amorphous form of InGaZnO4, O atom (bonded to 2 In and 1 Ga at 1.86 to 2.31 Å), melt-quench model no. 3, without defects by HSE06 on r²SCAN geometries (remark: such values missed their lab check; a learned potential made the glass) => electric quadrupole coupling constant C_Q of the O-17 nucleus 3.86 MHz